r2SCAN meta-GGA predicts that Ca3Na2NpO6 [C2/m] has a calculated least direct gap of 1.79 eV and a calculated band gap with spin-orbit coupling of 1.64 eV.
r2SCAN meta-GGA predicts that PtRh2Sn3Y3 [P-62m] has a field gradient Vzz (Y) of -2.57 ×10²¹ V/m², a field gradient's asymmetry (Y) of 0.99, a field gradient Vzz (Rh) of 18.4 ×10²¹ V/m², a field gradient's asymmetry (Rh) of 0.00, a field gradient Vzz (Sn) of -13.2 ×10²¹ V/m² and a field gradient's asymmetry (Sn) of 0.01.
r2SCAN+rVV10 predicts that B2BaH6 [R3m] has a volume of 11 Å³/atom.
r2SCAN+rVV10 predicts that Ba3Ag4Bi4 [Immm] has a field gradient Vzz (Ag) of 2.09 ×10²¹ V/m² and a field gradient's asymmetry (Ag) of 0.73.
r2SCAN+U predicts that Sr2VO4 [P21/c] has a hole mass (along b) of 16 m_e and a hole mass (at 2° from a) of 17 m_e.
r2SCAN meta-GGA gives Sc2Mo2C3 [C2/m] a bulk modulus of 168 GPa.
r2SCAN meta-GGA predicts that CuF6Ti [I4/mmm] has a net magnetic moment of 0.1 μB/atom.
r2SCAN meta-GGA gives F6RuTl [R-3m] an electron density of states mass of 23 m_e, an effective density of conduction states at 300 K of 2.8e+21 per cm³, a distance to the next conduction band of its spin of 0.00 eV, a hole mass of 2.1 m_e, a hole density of states mass of 2.1 m_e and an effective density of valence states at 300 K of 7.5e+19 per cm³.
r2SCAN meta-GGA gives GaSr3Zn3 [C2/m] a nearest neighbours (Zn–Ga) of 2.59 Å, a nearest neighbours (Zn–Zn) of 2.60 Å and a nearest neighbours (Sr–Zn) of 3.21 Å.
r2SCAN+rVV10 gives TbHoCl6 [C2] (remark: 4f levels left out) a calculated least direct gap of 5.19 eV.
HSE06 hybrid DFT gives CoMg14O16Zn [Pmmm] a calculated band gap of 4.6 eV.
r2SCAN meta-GGA gives LiSc2TaO6 [R3] an electron density of states mass of 14 m_e, an effective density of conduction states at 300 K of 1.3e+21 per cm³, a distance to the next conduction band of 0.05 eV, a hole mass of 6.0 m_e, a hole density of states mass of 13 m_e and an effective density of valence states at 300 K of 1.1e+21 per cm³.